Within r2SCAN+rVV10, CsSb(PO4)2 (space group P-3) is found to have a net moment of 0.00 μB/atom. tetragonal Ba2O4Zr (space group P4/mmm, no. 123) was studied in r2SCAN+rVV10, where its net moment equals 0.00 μB/atom. orthorhombic As3BaCuMn3 (space group Cmmm, no. 65) was studied in DFT (r2SCAN), where its net moment equals 0.00 μB/atom. Within DFT (r2SCAN), hexagonal BFeMn3Y (space group P6/mmm, no. 191) is found to have a net moment of 1.83 μB/atom. Within PBE0, scheelite-type IO4Rb is found to have a net moment of 0.00 μB/atom. Within r2SCAN0, NeCs2SiF6 (space group Fm-3m) is found to have a net moment of 0.00 μB/atom. triclinic Br4PdPt (space group P-1, no. 2) was studied in HSE06+D3, where its net moment equals 0.00 μB/atom. orthorhombic Cs2FeO5P (space group Pmn2_1, no. 31) was studied in r2SCAN+U, where its net moment equals 0.00 μB/atom.